First-principles data

Calculations on Hf2PbZr3 [P-6m2, hexagonal] with PET-OMat-S (machine-learned potential) yield a shear modulus (Hill average) of 43.89 GPa, a Young's modulus (Hill average) of 113.8 GPa, an elastic constant C11 of 152.8 GPa, an elastic constant C12 of 74.36 GPa, an elastic constant C13 of 50.10 GPa and an elastic constant C33 of 186.2 GPa.